Simulation summary

When Co substituting for Ni at the (111) twin boundary in MnP-type NiSi (one solute atom per 1.14 nm²) is calculated with r2SCAN meta-GGA (remark: not checked against measurements), the segregation energy at the most stable site, relative to a substitutional site in bulk NiSi (negative = favorable segregation) is 0.05 eV.